Calculated properties

[r2SCAN ΔSCF on r2SCAN+rVV10 geometries] bare non-crystalline InGaZnO4, C atom (bonded to 3 H and N; one of 6 alike) of intact adsorbed HfCp(NMe2)3, surface coverage 0.86 nm⁻² (remark: not checked against measurements; one small patch, and a learned potential made the glass): C 1s core-level shift (CLS) from the C site with 3 H and one N as bonded neighbors in gas-phase Hf(C5H5)(NMe2)3 = 0.26 eV, initial-state contribution to the C 1s core-level shift relative to C bonded to 3 H and N in gas-phase HfCp(NMe2)3 = 1.28 eV, relaxation contribution to the C 1s XPS chemical shift relative to carbon bonded to 3 H and one N in gas-phase tris(dimethylamido)cyclopentadienylhafnium = -1.02 eV